- orthorhombic CaNi5Si3 [Cmcm], compare: mixture: DFT-PBE equilibrium volume V0 (GGA-PBE) 13.97 Å³ per atom, GGA-PBE formation energy E_form -0.597 eV per atom
- tetragonal LiLaNI [P4/nmm]: a learned potential, which relaxed it where DFT didn't MLIP equilibrium volume V0 24.36 Å³ per atom, E_form (relaxed and evaluated with an ML potential) -1.180 eV per atom, energy above hull after MLIP-only relaxation 254 meV/atom
- trigonal MnNiGa3 [P3m1]: DFT-r2SCAN largest site-resolved magnetic moment 3.35 Bohr magnetons, μ_0M_s 0.52 T, abs((N_↑ − N_↓)/(N_↑ + N_↓)) at EF 46 %, energy by which FM order is favored over the best competing order 16 meV per magnetic atom
- monoclinic CsCu2Sc3Te6 [C2/m]: r2SCAN+rVV10 mass per unit volume 5.54 g/cm³, energy relative to competing phases -9 meV/atom, cohesive energy 4.21 eV per atom
- hexagonal ZrNiZn [P-62m]: DFT-PBE enthalpy of formation -0.4 eV per atom
- monoclinic magnesium chloride bromide [P2/m]: HSE06+D3 volume 24 Å³ per atom
- RbKO [P-62m]: DFT-r2SCAN mass per unit volume 3.67 g/cm³, energy relative to competing phases 24 meV/atom, cohesive energy 2.57 eV per atom
- rhombohedral Na8Li2O5 [R-3m]: DFT-HSE06 computed smallest direct gap 3.76 eV
- tetragonal VFe3 [P4/mmm]: DFT-r2SCAN largest site-resolved magnetic moment 2.82 Bohr magnetons, μ_0M_s 1.35 T, abs((N_↑ − N_↓)/(N_↑ + N_↓)) at EF 9 %
- cubic Sm3Bi [Pm-3m]: DFT-r2SCAN mass per unit volume 9.18 g/cm³, energy relative to competing phases 130 meV/atom, total DOS at the Fermi energy 1.16 per eV per atom
- SnBiAsTe [R3m]: r2SCAN+rVV10 magnetic moment 0.0 μB per atom
- rhombohedral Ti2Re4Fe7 [R-3m]: DFT (LDA) volume 12 Å³ per atom
- monoclinic Ac2MgFeO6 [C2/m]: r2SCAN+U largest site-resolved magnetic moment 3.37 Bohr magnetons, μ_0M_s 0.37 T, energy by which FM order is favored over the best competing order 8 meV per magnetic atom
- pyrochlore Sm2Ru2O7: DFT-r2SCAN spin polarisation of the current along its most favourable direction 0.0 %, maximal altermagnetic spin-splitting energy 0.00 eV, mean altermagnetic spin-splitting energy ⟨ΔE⟩ 0.000 eV, energy gain of the most stable altermagnetic configuration over the lowest non-altermagnetic one 0.0 meV per magnetic atom
- monoclinic SbTe4SI3 [P2_1/m]: r2SCAN+D4 mass per unit volume 5.31 g/cm³, energy relative to competing phases 7 meV/atom
- tetragonal CCOC [I4/mmm]: DFT-r2SCAN spin polarisation of the current along its most favourable direction 0.0 %, maximal altermagnetic spin-splitting energy 0.00 eV, mean altermagnetic spin-splitting energy ⟨ΔE⟩ 0.000 eV
- orthorhombic potassium trichlorocuprate(I) [Pnma]: r2SCAN+rVV10 magnetic moment 0.0 μB per atom
- monoclinic Sb3O4Cl [P2/c]: DFT-PBE magnetic moment 0.0 μB per atom
- tetragonal lithium tetraiodozincate [I-4]: r2SCANh computed smallest direct gap 4.49 eV, mass per unit volume 3.95 g/cm³, energy relative to competing phases 6 meV/atom
- monoclinic ThC7 [C2/m]: r2SCAN+rVV10 volume 11 Å³ per atom
- cubic Rb2BaOsO6 [Fm-3m]: DFT-r2SCAN enthalpy of formation -1.8 eV per atom
- orthorhombic CsZrVF7 [Cmcm]: DFT-r2SCAN enthalpy of formation -3.6 eV per atom
- monoclinic Bi2OCl2F2 [C2/m]: DFT-HSE06 computed smallest direct gap 4.13 eV
- monoclinic BaFeTeO6 [C2], bands: r2scan: DFT-r2SCAN bandwidth W of the frontier d states 2.78 eV, largest transfer integral within the frontier d-band manifold 0.110 eV, energy spread of the frontier d-orbital levels 2.22 eV